First-principles data

We ran GGA-PBE on paraelectric TaLiO3 (at 12 GPa) and found that its hole effective mass m_h* harmonically averaged over directions is 0.711 mₑ.

When double perovskite AlSr2SbO6 (+2.25% uniaxial strain along [110], other dimensions held) is calculated with LAK, the hole effective mass m_h* harmonically averaged over directions is 1.016 mₑ, the total energy per atom referenced to zero strain is 5.804 meV per atom and the uniaxial stress (+ tensile, − compressive) is 7.275 GPa.

We ran GGA-PBEsol on Ga2MgS2Se2 (space group No. 5) (+1.5% biaxial strain in the (001) plane) and found that its hole effective mass m_h* harmonically averaged over directions is 0.496 mₑ, its total energy per atom referenced to zero strain is 2.346 meV per atom and its half-trace of the in-plane stress tensor (compression negative) is 1.158 GPa.

We ran GGA-PBE on BaNa2S2 (space group P-3m1) (on the lattice of BaAg2S2) and found that its hole effective mass m_h* harmonically averaged over directions is 0.967 mₑ.

When Rb2CaH4 (space group I4/mmm) (-3% biaxial strain in the (110) plane) is calculated with GGA-PBEsol, the hole effective mass m_h* harmonically averaged over directions is 1.246 mₑ, the total energy per atom referenced to zero strain is 5.536 meV per atom and the half-trace of the in-plane stress tensor (compression negative) is -1.428 GPa.

When PbZrSr2O6 (space group No. 123) is calculated with revPBE (remark: doubtful), the hole effective mass m_h* harmonically averaged over directions is 0.697 mₑ.

When RbCsO (space group No. 216) (-1% biaxial strain in the (001) plane) is calculated with GGA-PBEsol (remark: doubtful), the hole effective mass m_h* harmonically averaged over directions is 2.256 mₑ.

We ran r²SCAN on SnCdS2 (space group No. 160) and found that its hole effective mass m_h* harmonically averaged over directions is 0.814 mₑ.

When ZnMg6O7 (space group No. 166) (+2% uniaxial strain along [11-20]) is calculated with GGA-PBE, the hole effective mass m_h* harmonically averaged over directions is 1.649 mₑ.

When a free-standing 2D crystal of GaS is calculated with GLLB-SC, the hole effective mass m_h* harmonically averaged over directions is 1.023 mₑ.

We ran GGA-PBEsol on defect chalcopyrite HgGa2Se4 (space group I-4) (-0.75% uniaxial strain along [001]) and found that its hole effective mass m_h* harmonically averaged over directions is 0.210 mₑ, its total energy per atom referenced to zero strain is 0.145 meV per atom and its uniaxial stress (+ tensile, − compressive) is -0.223 GPa.

When YInAl2N4 (space group P4/mmm) is calculated with GGA-PBE (remark: doubtful), the hole effective mass m_h* harmonically averaged over directions is 0.721 mₑ.

We ran GGA-PBE on Pb2BiTaO6 (space group Pmm2) and found that its hole effective mass m_h* harmonically averaged over directions is 1.333 mₑ.

When NaHSO4 (space group P21/c) is calculated with GGA-PBE (remark: doubtful), the hole effective mass m_h* harmonically averaged over directions is 8.237 mₑ.

We ran GGA-PBEsol on LiSbHf2O6 (space group I-42m) (at 8 GPa) and found that its hole effective mass m_h* harmonically averaged over directions is 1.123 mₑ.

We ran GLLB-SC on Zn2Mg2S3Se (space group No. 38) and found that its hole effective mass m_h* harmonically averaged over directions is 0.591 mₑ.